trigonal MgCdZnO3 (magnesium cadmium zinc oxide) (space group P3m1) by PBEsol (remark: doubtful) → static permittivity 18.4
orthorhombic Li4SiO4 (lithium orthosilicate) (space group Cmcm) by PBE → static permittivity 7.2